We ran r²SCAN on an extra Cu atom in silicon-rich hydrogenated amorphous silicon nitride (SiN:H) with 13% H (charge +1, mean over cells) (remark: the glass is a bond-switching model) and found that its distance from Cu to its nearest atom (at the transition state of migration) is 1.94 Å and its strain energy of the glass (at the transition state of migration) is 1.16 eV.
When interstitial Cu at the core of the 30° Shockley partial dislocation with P core atoms in BP (F4̄3m) (Burgers vector 1/6⟨112⟩, line along ⟨110⟩, glide plane (111), core structure: glide set, with its core atoms paired along the line, one defect per 12.8 Å of line) is calculated with r²SCAN, the distance from Cu to its nearest atom (in the bulk, charge +1) is 2.05 Å and the Löwdin charge of Cu (in the bulk, charge +1) is 1.04 e.